Relaxed structures from a DFT study of Co(iPr-amd)2 adsorbed on Co/Si-terminated CoSi(100) precovered with 5.1 Cl per nm²

They can include metastable forms and reference structures, such as a clean host or a free molecule. Learned potentials proposed many of the starting structures, and made any amorphous part.

A slab (C16Cl8Co65H34N4Si64, net moment 1.6 μB), relaxed in rev-vdW-DF2 with the first 64 atoms held:
191
Lattice="12.4992 0 0 0 12.4992 0 0 0 27.5" pbc="T T F"
Co 0 2.219 6
Co 6.25 2.219 6
Co 3.125 5.344 6
Co 9.374 5.344 6
Co 0 8.469 6
Co 6.25 8.469 6
Co 3.125 11.594 6
Co 9.374 11.594 6
Si 0.983 0 6.055
Si 7.232 0 6.055
Si 4.107 3.125 6.055
Si 10.357 3.125 6.055
Si 0.983 6.25 6.055
Si 7.232 6.25 6.055
Si 4.107 9.374 6.055
Si 10.357 9.374 6.055
Si 4.687 0.58 6.874
Si 10.937 0.58 6.874
Co 2.468 1.562 6.929
Co 8.718 1.562 6.929
Si 1.562 3.704 6.874
Si 7.812 3.704 6.874
Co 5.593 4.687 6.929
Co 11.842 4.687 6.929
Si 4.687 6.829 6.874
Si 10.937 6.829 6.874
Co 2.468 7.812 6.929
Co 8.718 7.812 6.929
Si 1.562 9.954 6.874
Si 7.812 9.954 6.874
Co 5.593 10.937 6.929
Co 11.842 10.937 6.929
Co 4.687 2.468 8.21
Co 10.937 2.468 8.21
Co 1.562 5.593 8.21
Co 7.812 5.593 8.21
Co 4.687 8.718 8.21
Co 10.937 8.718 8.21
Co 1.562 11.842 8.21
Co 7.812 11.842 8.21
Si 0.58 1.562 8.264
Si 6.829 1.562 8.264
Si 3.704 4.687 8.264
Si 9.954 4.687 8.264
Si 0.58 7.812 8.264
Si 6.829 7.812 8.264
Si 3.704 10.937 8.264
Si 9.954 10.937 8.264
Co 5.344 0 9.138
Co 11.594 0 9.138
Si 3.125 0.983 9.084
Si 9.374 0.983 9.084
Co 2.219 3.125 9.138
Co 8.469 3.125 9.138
Si 0 4.107 9.084
Si 6.25 4.107 9.084
Co 5.344 6.25 9.138
Co 11.594 6.25 9.138
Si 3.125 7.232 9.084
Si 9.374 7.232 9.084
Co 2.219 9.374 9.138
Co 8.469 9.374 9.138
Si 0 10.357 9.084
Si 6.25 10.357 9.084
Co 0.018 2.22 10.417
Co 6.266 2.22 10.417
Co 3.14 5.345 10.42
Co 9.392 5.344 10.417
Co 0.018 8.469 10.419
Co 6.265 8.469 10.419
Co 3.142 11.593 10.418
Co 9.392 11.593 10.417
Si 4.111 3.117 10.484
Si 10.362 3.115 10.482
Si 0.988 6.24 10.488
Si 7.236 6.242 10.483
Si 4.112 9.365 10.486
Si 10.363 9.364 10.484
Si 0.988 12.489 10.484
Si 7.238 12.49 10.482
Si 4.707 0.558 11.316
Si 10.955 0.555 11.319
Co 2.488 1.527 11.335
Co 8.737 1.527 11.333
Si 1.582 3.682 11.321
Si 7.83 3.681 11.319
Co 5.612 4.655 11.332
Co 11.864 4.651 11.335
Si 4.704 6.807 11.323
Si 10.959 6.807 11.318
Co 2.488 7.778 11.338
Co 8.739 7.777 11.333
Si 1.582 9.929 11.323
Si 7.83 9.93 11.32
Co 5.614 10.902 11.332
Co 11.864 10.901 11.333
Co 4.719 2.501 12.585
Co 10.966 2.494 12.58
Co 1.595 5.622 12.594
Co 7.843 5.623 12.582
Co 10.971 8.747 12.586
Co 4.72 8.75 12.59
Co 1.595 11.869 12.584
Co 7.846 11.872 12.581
Si 0.557 1.529 12.773
Si 6.81 1.532 12.77
Si 3.684 4.654 12.78
Si 9.931 4.652 12.765
Si 0.562 7.777 12.785
Si 6.808 7.779 12.773
Si 3.686 10.904 12.778
Si 9.934 10.904 12.774
Co 2.201 3.043 13.447
Co 8.45 3.045 13.445
Co 5.328 6.168 13.448
Co 11.576 6.167 13.443
Co 8.452 9.294 13.444
Co 5.333 12.421 13.437
Co 11.578 12.417 13.443
Si 3.255 0.91 13.534
Si 9.5 0.916 13.545
Si 0.123 4.035 13.541
Si 6.374 4.042 13.537
Si 9.502 7.161 13.534
Co 2.204 9.293 13.455
Si 0.126 10.29 13.542
Si 6.378 10.295 13.544
Si 3.251 7.171 13.554
Cl 2.504 1.783 15.466
Cl 8.755 1.811 15.478
Cl 11.798 4.904 15.46
Cl 5.636 4.974 15.491
Cl 8.767 8.047 15.466
Cl 2.53 8.088 15.507
Cl 11.857 11.209 15.485
Cl 5.656 11.256 15.473
H 2.982 4.771 16.687
H 12.138 7.793 16.761
H 2.927 11.195 16.944
H 6.205 7.973 17.039
H 1.598 3.786 17.225
C 2.194 4.681 17.45
H 1.543 5.561 17.356
H 10.745 7.003 17.53
C 11.545 7.742 17.686
H 7.198 9.299 17.698
H 5.42 9.428 17.672
H 3.667 0.083 17.77
C 6.26 8.739 17.828
H 11.065 8.718 17.841
C 2.938 11.767 17.884
H 0.045 10.704 17.974
H 1.949 12.225 18.021
H 6.439 5.333 18.135
H 0.21 6.266 18.665
H 3.582 3.811 18.827
C 2.802 4.592 18.851
C 12.416 7.305 18.869
H 4.409 10.624 18.9
H 5.489 4.09 18.972
C 5.857 5.118 19.044
N 1.179 8.033 18.964
C 1.348 9.361 19.014
C 0.271 10.402 19.009
Co 3.042 7.728 19.145
N 2.668 9.583 19.076
C 3.351 10.874 19.06
N 3.428 5.859 19.203
C 4.741 6.105 19.204
C 6.185 8.098 19.215
H 6.983 7.336 19.279
N 4.905 7.423 19.38
H 11.848 10.018 19.457
H 0.586 11.295 19.559
H 1.318 3.227 19.656
C 1.788 4.186 19.922
H 6.541 5.186 19.903
H 0.995 4.939 20.028
H 10.79 6.606 20.125
C 11.648 7.29 20.199
H 7.391 9.595 20.226
C 6.418 9.095 20.351
H 5.637 9.866 20.371
C 3.269 11.597 20.412
H 3.927 12.479 20.403
H 11.261 8.284 20.465
H 2.25 11.943 20.635
H 2.28 4.076 20.899
H 12.297 6.947 21.018
H 3.59 10.933 21.228
H 6.41 8.582 21.324

A slab (C16Cl8Co65H34N4Si64, net moment 1.6 μB), relaxed in rev-vdW-DF2 with the first 64 atoms held:
191
Lattice="12.4992 0 0 0 12.4992 0 0 0 27.5" pbc="T T F"
Co 0 2.219 6
Co 6.25 2.219 6
Co 3.125 5.344 6
Co 9.374 5.344 6
Co 0 8.469 6
Co 6.25 8.469 6
Co 3.125 11.594 6
Co 9.374 11.594 6
Si 0.983 0 6.055
Si 7.232 0 6.055
Si 4.107 3.125 6.055
Si 10.357 3.125 6.055
Si 0.983 6.25 6.055
Si 7.232 6.25 6.055
Si 4.107 9.374 6.055
Si 10.357 9.374 6.055
Si 4.687 0.58 6.874
Si 10.937 0.58 6.874
Co 2.468 1.562 6.929
Co 8.718 1.562 6.929
Si 1.562 3.704 6.874
Si 7.812 3.704 6.874
Co 5.593 4.687 6.929
Co 11.842 4.687 6.929
Si 4.687 6.829 6.874
Si 10.937 6.829 6.874
Co 2.468 7.812 6.929
Co 8.718 7.812 6.929
Si 1.562 9.954 6.874
Si 7.812 9.954 6.874
Co 5.593 10.937 6.929
Co 11.842 10.937 6.929
Co 4.687 2.468 8.21
Co 10.937 2.468 8.21
Co 1.562 5.593 8.21
Co 7.812 5.593 8.21
Co 4.687 8.718 8.21
Co 10.937 8.718 8.21
Co 1.562 11.842 8.21
Co 7.812 11.842 8.21
Si 0.58 1.562 8.264
Si 6.829 1.562 8.264
Si 3.704 4.687 8.264
Si 9.954 4.687 8.264
Si 0.58 7.812 8.264
Si 6.829 7.812 8.264
Si 3.704 10.937 8.264
Si 9.954 10.937 8.264
Co 5.344 0 9.138
Co 11.594 0 9.138
Si 3.125 0.983 9.084
Si 9.374 0.983 9.084
Co 2.219 3.125 9.138
Co 8.469 3.125 9.138
Si 0 4.107 9.084
Si 6.25 4.107 9.084
Co 5.344 6.25 9.138
Co 11.594 6.25 9.138
Si 3.125 7.232 9.084
Si 9.374 7.232 9.084
Co 2.219 9.374 9.138
Co 8.469 9.374 9.138
Si 0 10.357 9.084
Si 6.25 10.357 9.084
Co 0.018 2.219 10.419
Co 6.265 2.219 10.419
Co 3.142 5.342 10.419
Co 9.391 5.343 10.417
Co 0.017 8.47 10.416
Co 6.267 8.469 10.417
Co 3.143 11.595 10.419
Co 9.393 11.595 10.417
Si 4.111 3.114 10.488
Si 10.362 3.115 10.484
Si 0.987 6.238 10.484
Si 7.237 6.24 10.483
Si 4.112 9.365 10.484
Si 10.363 9.366 10.482
Si 0.988 12.491 10.485
Si 7.237 12.491 10.484
Si 4.707 0.556 11.323
Si 10.956 0.557 11.322
Co 2.489 1.527 11.339
Co 8.739 1.528 11.333
Si 1.581 3.678 11.325
Si 7.83 3.681 11.32
Co 5.613 4.651 11.334
Co 11.863 4.652 11.333
Si 4.707 6.804 11.319
Si 10.954 6.807 11.316
Co 2.488 7.775 11.334
Co 8.738 7.776 11.331
Si 1.582 9.931 11.319
Si 7.835 9.931 11.316
Co 5.614 10.9 11.335
Co 11.863 10.904 11.332
Co 4.719 2.498 12.593
Co 10.97 2.499 12.587
Co 1.594 5.618 12.586
Co 7.845 5.623 12.583
Co 4.719 8.744 12.582
Co 10.97 8.749 12.582
Co 1.594 11.87 12.585
Co 7.847 11.873 12.582
Si 0.559 1.527 12.778
Si 6.811 1.529 12.778
Si 3.684 4.65 12.78
Si 9.932 4.655 12.769
Si 0.559 7.78 12.768
Si 6.809 7.778 12.774
Si 3.685 10.905 12.777
Si 9.936 10.904 12.775
Co 8.454 3.044 13.445
Co 5.329 6.164 13.445
Co 11.576 6.175 13.439
Co 2.202 9.295 13.443
Co 8.46 9.29 13.437
Co 5.332 12.416 13.444
Co 11.578 12.415 13.449
Si 9.501 0.916 13.542
Co 2.198 3.042 13.459
Si 0.12 4.044 13.545
Si 6.377 4.042 13.542
Si 3.251 7.159 13.534
Si 9.5 7.168 13.544
Si 0.125 10.29 13.539
Si 6.385 10.28 13.53
Si 3.254 0.911 13.551
Cl 2.49 1.782 15.492
Cl 8.757 1.833 15.485
Cl 5.65 4.97 15.495
Cl 11.816 4.987 15.459
Cl 2.488 8.056 15.462
Cl 8.759 8.062 15.478
Cl 5.675 11.15 15.463
Cl 11.881 11.204 15.496
H 2.803 4.662 16.377
H 2.3 11.301 16.585
H 11.535 2.486 17.115
H 1.899 5.961 17.196
H 6.533 0.761 17.267
C 2.267 4.931 17.299
H 3.267 9.975 17.28
H 1.402 4.261 17.383
C 2.912 11.001 17.448
H 3.783 11.669 17.483
H 6.527 3.487 17.874
H 10.531 3.644 18.01
C 11.107 2.711 18.103
H 11.423 12.136 18.078
C 6.805 0.595 18.318
H 4.119 5.332 18.285
H 10.4 1.909 18.36
H 7.351 12.14 18.372
C 3.181 4.796 18.516
H 7.496 1.391 18.627
H 1.149 10.574 18.577
N 3.493 3.394 18.74
C 2.107 11.098 18.743
C 4.711 2.853 18.825
C 6.01 3.601 18.839
N 4.541 1.522 18.898
Co 2.651 1.7 18.913
H 0.219 3.833 18.92
H 5.852 4.671 19.015
H 5.075 12.055 18.981
N 1.821 12.497 19.03
C 0.6 0.543 19.071
N 0.762 1.873 19.076
C 11.812 12.275 19.099
C 5.556 0.519 19.206
C 12.212 2.885 19.153
H 11.961 11.282 19.542
H 6.671 3.211 19.623
H 2.335 6.478 19.606
H 11.052 0.306 19.682
H 3.011 9.374 19.709
C 2.579 5.419 19.78
C 2.805 10.432 19.932
H 1.657 4.896 20.074
H 3.759 10.928 20.16
C 11.656 3.019 20.577
H 10.956 3.867 20.63
H 3.285 5.355 20.622
C 5.902 0.513 20.701
H 2.175 10.483 20.833
H 11.115 2.115 20.89
H 6.577 12.174 20.933
H 6.405 1.445 21
H 4.992 0.407 21.31
H 12.47 3.194 21.296

A slab (C16Cl8Co65H34N4Si64, net moment 1.5 μB), relaxed in rev-vdW-DF2 with the first 64 atoms held:
191
Lattice="12.4992 0 0 0 12.4992 0 0 0 27.5" pbc="T T F"
Co 0 2.219 6
Co 6.25 2.219 6
Co 3.125 5.344 6
Co 9.374 5.344 6
Co 0 8.469 6
Co 6.25 8.469 6
Co 3.125 11.594 6
Co 9.374 11.594 6
Si 0.983 0 6.055
Si 7.232 0 6.055
Si 4.107 3.125 6.055
Si 10.357 3.125 6.055
Si 0.983 6.25 6.055
Si 7.232 6.25 6.055
Si 4.107 9.374 6.055
Si 10.357 9.374 6.055
Si 4.687 0.58 6.874
Si 10.937 0.58 6.874
Co 2.468 1.562 6.929
Co 8.718 1.562 6.929
Si 1.562 3.704 6.874
Si 7.812 3.704 6.874
Co 5.593 4.687 6.929
Co 11.842 4.687 6.929
Si 4.687 6.829 6.874
Si 10.937 6.829 6.874
Co 2.468 7.812 6.929
Co 8.718 7.812 6.929
Si 1.562 9.954 6.874
Si 7.812 9.954 6.874
Co 5.593 10.937 6.929
Co 11.842 10.937 6.929
Co 4.687 2.468 8.21
Co 10.937 2.468 8.21
Co 1.562 5.593 8.21
Co 7.812 5.593 8.21
Co 4.687 8.718 8.21
Co 10.937 8.718 8.21
Co 1.562 11.842 8.21
Co 7.812 11.842 8.21
Si 0.58 1.562 8.264
Si 6.829 1.562 8.264
Si 3.704 4.687 8.264
Si 9.954 4.687 8.264
Si 0.58 7.812 8.264
Si 6.829 7.812 8.264
Si 3.704 10.937 8.264
Si 9.954 10.937 8.264
Co 5.344 0 9.138
Co 11.594 0 9.138
Si 3.125 0.983 9.084
Si 9.374 0.983 9.084
Co 2.219 3.125 9.138
Co 8.469 3.125 9.138
Si 0 4.107 9.084
Si 6.25 4.107 9.084
Co 5.344 6.25 9.138
Co 11.594 6.25 9.138
Si 3.125 7.232 9.084
Si 9.374 7.232 9.084
Co 2.219 9.374 9.138
Co 8.469 9.374 9.138
Si 0 10.357 9.084
Si 6.25 10.357 9.084
Co 0.034 2.213 10.427
Co 6.259 2.203 10.413
Si 10.369 3.127 10.447
Co 3.15 5.332 10.409
Co 9.4 5.361 10.413
Co 6.274 8.472 10.41
Co 12.498 8.474 10.432
Co 3.125 11.598 10.442
Co 9.396 11.599 10.425
Si 4.112 3.103 10.499
Si 0.999 6.247 10.463
Si 7.241 6.25 10.463
Si 4.092 9.39 10.461
Si 10.357 9.385 10.526
Si 0.997 12.473 10.533
Si 7.234 12.48 10.481
Si 4.691 0.55 11.316
Si 10.98 0.558 11.329
Co 8.745 1.535 11.303
Si 1.614 3.683 11.315
Si 7.814 3.66 11.294
Co 5.588 4.658 11.317
Co 11.862 4.68 11.289
Si 4.72 6.78 11.286
Si 10.968 6.802 11.301
Co 2.479 7.779 11.313
Si 7.817 9.942 11.335
Co 5.615 10.894 11.339
Co 11.848 10.96 11.337
Co 2.491 1.548 11.364
Co 8.69 7.816 11.414
Si 1.503 9.958 11.392
Co 10.963 2.489 12.542
Co 7.822 5.54 12.526
Co 4.681 8.689 12.493
Co 4.73 2.452 12.632
Co 1.626 5.593 12.565
Co 7.858 11.844 12.576
Si 0.57 1.547 12.738
Si 6.845 1.518 12.747
Si 0.582 7.78 12.712
Co 10.855 8.613 12.653
Co 1.634 11.889 12.73
Si 9.949 4.618 12.776
Si 6.777 7.777 12.759
Si 3.721 10.924 12.819
Si 10.051 10.965 12.805
Si 3.716 4.599 12.861
Si 9.476 0.911 13.438
Si 0.08 4.045 13.379
Si 3.26 7.109 13.424
Co 5.402 12.399 13.411
Co 8.475 2.971 13.454
Si 6.328 4.005 13.509
Co 5.367 6.085 13.505
Co 11.606 6.075 13.493
Si 9.425 6.988 13.484
Co 2.21 9.34 13.457
Co 2.167 3.044 13.582
Co 8.395 9.404 13.55
Si 6.182 10.17 13.631
Si 3.291 0.923 13.693
Co 11.652 0.049 13.791
Si 0.532 10.698 14.361
Cl 11.42 9.2 14.733
Co 1.131 1.198 14.896
H 6.106 12.252 15.029
H 10.156 2.804 15.233
Cl 2.628 8.026 15.289
Cl 8.653 10.739 15.307
Cl 8.616 7.499 15.378
Cl 7.482 3.415 15.481
N 3.414 0.994 15.628
Cl 5.593 9.59 15.634
N 2.1 2.841 15.701
H 11.816 3.183 15.689
H 3.001 5.394 15.702
Cl 5.495 6.179 15.691
Cl 11.641 6.17 15.703
N 11.937 0.455 15.841
H 0.679 4.315 15.908
H 3.981 11.543 15.875
C 5.758 0.225 15.998
H 6.069 1.274 15.988
H 9.054 0.712 16.087
C 10.87 2.78 16.061
C 3.21 2.225 16.154
N 0.574 10.916 16.208
C 4.281 0.009 16.315
H 0.745 8.89 16.372
C 1.547 3.986 16.491
C 11.051 1.398 16.638
H 4.563 3.79 16.57
C 2.418 5.224 16.611
H 1.738 6.074 16.748
C 0.079 12.067 16.675
H 6.395 12.156 16.694
H 10.5 3.46 16.843
C 9.703 0.767 16.973
C 4.189 2.881 17.075
C 0.724 9.708 17.1
H 5.05 2.25 17.288
H 2.899 9.864 17.254
H 11.058 9.664 17.441
H 9.8 12.248 17.378
H 3.113 5.203 17.459
H 11.558 1.553 17.593
H 9.193 1.4 17.717
H 0.373 2.717 17.828
C 4.024 12.395 17.822
C 1.036 3.583 17.873
C 2.037 9.602 17.88
H 3.738 3.197 18.022
C 11.991 9.422 17.971
H 2.947 12.403 18.034
H 11.969 8.342 18.182
H 2.165 8.554 18.192
H 4.435 11.436 18.167
C 0.214 12.335 18.159
H 0.661 0.824 18.328
H 0.454 4.425 18.278
H 4.501 0.688 18.411
H 1.847 3.368 18.584
H 0.869 11.599 18.618
H 11.745 12.305 18.676
H 2.063 10.213 18.793
H 12.003 9.949 18.935

A slab (C16Cl8Co65H34N4Si64, net moment 1.5 μB), relaxed in rev-vdW-DF2 with the first 64 atoms held:
191
Lattice="12.4992 0 0 0 12.4992 0 0 0 27.5" pbc="T T F"
Co 0 2.219 6
Co 6.25 2.219 6
Co 3.125 5.344 6
Co 9.374 5.344 6
Co 0 8.469 6
Co 6.25 8.469 6
Co 3.125 11.594 6
Co 9.374 11.594 6
Si 0.983 0 6.055
Si 7.232 0 6.055
Si 4.107 3.125 6.055
Si 10.357 3.125 6.055
Si 0.983 6.25 6.055
Si 7.232 6.25 6.055
Si 4.107 9.374 6.055
Si 10.357 9.374 6.055
Si 4.687 0.58 6.874
Si 10.937 0.58 6.874
Co 2.468 1.562 6.929
Co 8.718 1.562 6.929
Si 1.562 3.704 6.874
Si 7.812 3.704 6.874
Co 5.593 4.687 6.929
Co 11.842 4.687 6.929
Si 4.687 6.829 6.874
Si 10.937 6.829 6.874
Co 2.468 7.812 6.929
Co 8.718 7.812 6.929
Si 1.562 9.954 6.874
Si 7.812 9.954 6.874
Co 5.593 10.937 6.929
Co 11.842 10.937 6.929
Co 4.687 2.468 8.21
Co 10.937 2.468 8.21
Co 1.562 5.593 8.21
Co 7.812 5.593 8.21
Co 4.687 8.718 8.21
Co 10.937 8.718 8.21
Co 1.562 11.842 8.21
Co 7.812 11.842 8.21
Si 0.58 1.562 8.264
Si 6.829 1.562 8.264
Si 3.704 4.687 8.264
Si 9.954 4.687 8.264
Si 0.58 7.812 8.264
Si 6.829 7.812 8.264
Si 3.704 10.937 8.264
Si 9.954 10.937 8.264
Co 5.344 0 9.138
Co 11.594 0 9.138
Si 3.125 0.983 9.084
Si 9.374 0.983 9.084
Co 2.219 3.125 9.138
Co 8.469 3.125 9.138
Si 0 4.107 9.084
Si 6.25 4.107 9.084
Co 5.344 6.25 9.138
Co 11.594 6.25 9.138
Si 3.125 7.232 9.084
Si 9.374 7.232 9.084
Co 2.219 9.374 9.138
Co 8.469 9.374 9.138
Si 0 10.357 9.084
Si 6.25 10.357 9.084
Co 0.034 2.213 10.428
Co 6.259 2.203 10.413
Si 10.369 3.127 10.447
Co 3.15 5.332 10.409
Co 9.4 5.361 10.413
Co -0.001 8.474 10.432
Co 6.274 8.472 10.41
Co 3.125 11.598 10.442
Co 9.396 11.599 10.425
Si 4.112 3.103 10.499
Si 0.999 6.247 10.463
Si 7.241 6.25 10.463
Si 4.092 9.39 10.462
Si 10.357 9.385 10.526
Si 0.997 12.473 10.533
Si 7.234 12.48 10.481
Si 4.691 0.55 11.316
Si 10.98 0.558 11.329
Co 8.745 1.535 11.303
Si 1.614 3.683 11.315
Si 7.815 3.66 11.294
Co 5.588 4.658 11.317
Co 11.862 4.681 11.29
Si 4.72 6.779 11.286
Si 10.968 6.803 11.301
Co 2.479 7.779 11.313
Si 7.818 9.942 11.335
Co 5.615 10.894 11.339
Co 11.848 10.96 11.337
Co 2.491 1.548 11.364
Co 8.69 7.816 11.414
Si 1.503 9.958 11.392
Co 10.963 2.489 12.542
Co 7.823 5.54 12.526
Co 4.681 8.688 12.493
Co 4.73 2.452 12.631
Co 1.626 5.593 12.565
Co 7.858 11.845 12.576
Si 0.57 1.548 12.738
Si 6.845 1.518 12.746
Si 0.582 7.781 12.712
Co 10.855 8.613 12.653
Co 1.634 11.889 12.73
Si 9.949 4.618 12.776
Si 6.777 7.777 12.759
Si 3.722 10.924 12.819
Si 10.052 10.965 12.805
Si 3.716 4.599 12.86
Si 9.477 0.91 13.438
Si 0.08 4.045 13.379
Si 3.26 7.109 13.424
Co 5.402 12.399 13.412
Co 8.476 2.971 13.454
Si 6.329 4.005 13.509
Co 5.367 6.085 13.505
Co 11.606 6.076 13.493
Si 9.425 6.988 13.485
Co 2.211 9.34 13.457
Co 8.395 9.404 13.55
Co 2.167 3.045 13.583
Si 6.182 10.168 13.631
Si 3.29 0.924 13.691
Co 11.653 0.05 13.791
Si 0.533 10.697 14.362
Cl 11.42 9.201 14.733
Co 1.132 1.196 14.896
H 6.101 12.228 15.024
H 10.159 2.803 15.231
Cl 2.627 8.027 15.289
Cl 8.651 10.741 15.306
Cl 8.618 7.498 15.379
Cl 7.483 3.415 15.482
N 3.406 0.99 15.627
Cl 5.595 9.589 15.636
N 2.098 2.841 15.704
H 11.818 3.184 15.69
H 3.007 5.39 15.703
Cl 5.496 6.179 15.691
Cl 11.644 6.171 15.703
N 11.938 0.455 15.84
H 6.052 1.28 15.945
H 0.681 4.318 15.912
H 3.976 11.54 15.869
C 5.752 0.228 15.98
H 9.057 0.711 16.09
C 10.872 2.78 16.06
C 3.208 2.222 16.154
N 0.578 10.918 16.208
C 4.278 0.006 16.308
H 0.743 8.891 16.375
C 1.549 3.987 16.494
C 11.053 1.399 16.638
H 4.566 3.784 16.568
C 2.424 5.222 16.613
C 0.085 12.07 16.674
H 6.398 12.183 16.686
H 10.5 3.462 16.84
H 1.748 6.075 16.751
C 9.706 0.767 16.975
C 4.192 2.875 17.073
C 0.724 9.71 17.101
H 5.052 2.243 17.282
H 2.9 9.859 17.257
H 11.058 9.675 17.442
H 9.805 12.249 17.381
H 3.12 5.199 17.461
H 11.562 1.555 17.593
H 9.196 1.4 17.719
H 0.362 2.733 17.834
C 4.03 12.388 17.816
C 1.039 3.588 17.878
C 2.036 9.6 17.882
H 3.744 3.19 18.022
C 11.99 9.431 17.973
H 2.955 12.395 18.036
H 11.964 8.352 18.188
H 2.16 8.552 18.195
H 4.445 11.428 18.156
C 0.226 12.343 18.156
H 0.674 0.832 18.321
H 0.473 4.438 18.289
H 4.51 0.68 18.405
H 1.85 3.358 18.584
H 0.882 11.608 18.616
H 11.758 12.315 18.678
H 2.064 10.212 18.795
H 12.004 9.961 18.935

A slab (C16Cl8Co65H34N4Si64, net moment 2 μB), relaxed in rev-vdW-DF2 with the first 64 atoms held:
191
Lattice="12.4992 0 0 0 12.4992 0 0 0 27.5" pbc="T T F"
Co 0 2.219 6
Co 6.25 2.219 6
Co 3.125 5.344 6
Co 9.374 5.344 6
Co 0 8.469 6
Co 6.25 8.469 6
Co 3.125 11.594 6
Co 9.374 11.594 6
Si 0.983 0 6.055
Si 7.232 0 6.055
Si 4.107 3.125 6.055
Si 10.357 3.125 6.055
Si 0.983 6.25 6.055
Si 7.232 6.25 6.055
Si 4.107 9.374 6.055
Si 10.357 9.374 6.055
Si 4.687 0.58 6.874
Si 10.937 0.58 6.874
Co 2.468 1.562 6.929
Co 8.718 1.562 6.929
Si 1.562 3.704 6.874
Si 7.812 3.704 6.874
Co 5.593 4.687 6.929
Co 11.842 4.687 6.929
Si 4.687 6.829 6.874
Si 10.937 6.829 6.874
Co 2.468 7.812 6.929
Co 8.718 7.812 6.929
Si 1.562 9.954 6.874
Si 7.812 9.954 6.874
Co 5.593 10.937 6.929
Co 11.842 10.937 6.929
Co 4.687 2.468 8.21
Co 10.937 2.468 8.21
Co 1.562 5.593 8.21
Co 7.812 5.593 8.21
Co 4.687 8.718 8.21
Co 10.937 8.718 8.21
Co 1.562 11.842 8.21
Co 7.812 11.842 8.21
Si 0.58 1.562 8.264
Si 6.829 1.562 8.264
Si 3.704 4.687 8.264
Si 9.954 4.687 8.264
Si 0.58 7.812 8.264
Si 6.829 7.812 8.264
Si 3.704 10.937 8.264
Si 9.954 10.937 8.264
Co 5.344 0 9.138
Co 11.594 0 9.138
Si 3.125 0.983 9.084
Si 9.374 0.983 9.084
Co 2.219 3.125 9.138
Co 8.469 3.125 9.138
Si 0 4.107 9.084
Si 6.25 4.107 9.084
Co 5.344 6.25 9.138
Co 11.594 6.25 9.138
Si 3.125 7.232 9.084
Si 9.374 7.232 9.084
Co 2.219 9.374 9.138
Co 8.469 9.374 9.138
Si 0 10.357 9.084
Si 6.25 10.357 9.084
Co 0.028 2.212 10.437
Co 6.266 2.227 10.416
Co 3.141 5.334 10.42
Co 9.381 5.342 10.401
Co 0.015 8.481 10.424
Co 6.276 8.468 10.402
Co 3.125 11.604 10.439
Co 9.416 11.617 10.424
Si 7.249 0.009 10.47
Si 4.107 3.117 10.497
Si 10.366 3.098 10.476
Si 0.983 6.237 10.48
Si 7.233 6.236 10.467
Si 4.11 9.385 10.456
Si 10.365 9.386 10.501
Si 0.983 12.489 10.529
Si 4.684 0.561 11.31
Si 1.602 3.672 11.336
Si 7.815 3.667 11.315
Co 11.865 4.643 11.305
Si 4.71 6.806 11.287
Si 10.937 6.822 11.289
Co 2.475 7.796 11.302
Co 8.735 7.782 11.311
Si 7.839 9.939 11.292
Co 5.596 10.927 11.277
Si 10.976 0.538 11.383
Co 8.754 1.536 11.356
Co 2.468 1.551 11.387
Co 5.584 4.655 11.371
Si 1.574 9.91 11.352
Co 11.851 10.919 11.395
Co 7.802 5.572 12.544
Co 4.743 8.753 12.529
Co 7.868 11.837 12.527
Co 4.738 2.443 12.586
Co 10.968 2.477 12.592
Co 1.597 5.576 12.588
Co 10.941 8.716 12.606
Co 1.582 11.757 12.647
Si 9.921 4.701 12.687
Si 6.854 7.782 12.724
Si 0.573 1.575 12.815
Si 6.874 1.56 12.8
Si 3.711 4.598 12.846
Si 0.567 7.801 12.798
Si 3.716 10.92 12.819
Si 10.006 10.919 12.903
Co 11.578 6.184 13.365
Si 3.222 7.114 13.37
Co 8.471 9.271 13.403
Co 5.402 12.4 13.412
Co 8.536 3.042 13.471
Si 0.062 4.057 13.494
Co 5.352 6.214 13.457
Co 2.296 9.174 13.522
Si 6.335 10.291 13.452
Si 9.486 0.872 13.647
Si 6.351 4.024 13.644
Si 9.432 7.139 13.64
Co 11.696 12.43 13.644
Si 3.362 0.97 13.708
Co 2.18 3.021 13.683
Si 0.019 10.202 13.692
Co 1.364 0.621 14.713
H 5.859 0.398 15.069
Cl 11.627 5.102 15.33
H 11.282 8.226 15.309
Cl 7.351 9.699 15.376
H 10.922 2.185 15.528
Cl 5.652 6.958 15.468
N 12.224 10.029 15.509
Cl 8.821 0.176 15.572
Cl 8.796 3.43 15.57
Cl 5.695 3.573 15.623
H 3.598 5.648 15.611
Cl 8.872 6.694 15.632
Cl 2.874 9.258 15.645
H 3.76 11.47 15.647
N 3.212 0.941 15.674
H 0.148 2.611 15.675
N 2.482 3.151 15.677
N 12.264 12.355 15.727
H 1.327 4.821 15.784
C 5.528 0.069 16.101
C 11.772 2.229 16.215
H 0.922 7.488 16.186
C 11.678 8.794 16.168
C 3.08 2.169 16.311
C 12.457 11.111 16.253
C 4.035 12.336 16.267
C 2.071 4.373 16.446
H 6.085 11.66 16.354
H 9.802 9.849 16.513
C 3.149 5.432 16.581
H 5.924 0.903 16.699
C 12.06 0.891 16.822
C 0.157 7.862 16.877
H 11.512 2.945 17.004
H 2.692 6.36 16.956
C 10.469 9.153 17.041
H 12.074 7.004 17.245
H 0.53 0.976 17.35
H 3.973 5.164 17.257
H 9.906 8.239 17.253
H 1.408 10.307 17.54
C 0.496 10.907 17.647
H 10.086 1.161 17.713
C 3.63 2.329 17.702
H 0.661 8.319 17.736
C 3.74 11.908 17.713
H 4.609 1.85 17.774
C 1.372 4.136 17.802
H 3.863 10.817 17.773
H 10.65 11.992 17.823
C 10.975 0.538 17.867
H 0.988 3.116 17.921
H 3.764 3.382 17.944
H 0.513 4.819 17.878
H 10.736 9.592 18.01
H 2.718 12.148 18.016
H 0.737 11.842 18.15
H 12.308 10.358 18.295
H 4.429 12.362 18.438
H 2.974 1.873 18.456
H 2.035 4.351 18.651
H 11.361 0.734 18.88
